Simulation summary

Formula & Symmetry & Case & Functional & Result \\
\hline
CsCl-type VRu & - & +3% biaxial strain in the (110) plane, other dimensions held & TM & density of states within about 0.2 eV of the Fermi energy 1.804 states/eV per atom; avg. Fermi velocity vF 2.694 10⁵ m/s; strain energy 43.75 meV/atom; average of the two in-plane principal stresses (tension taken as positive) 15.39 GPa \\
Zr2TaN3 & #71 & - & hybrid DFT (HSE06) & density of states within about 0.2 eV of the Fermi energy 0.293 states/eV per atom \\
Al5N3As2 & #160 & on the lattice of Ga5N3As2 & DFT-LDA & density of states within about 0.2 eV of the Fermi energy 0.148 states/eV per atom \\
AuF2 & #64 & +1% uniaxial strain along [001] & HISS & density of states within about 0.2 eV of the Fermi energy 0.315 states/eV per atom \\